Computed values

According to r²SCAN, Ta2W6NbMo [Amm2] has a mean Nb–neighbor distance (8 nearest neighbors) of 2.775 angstrom.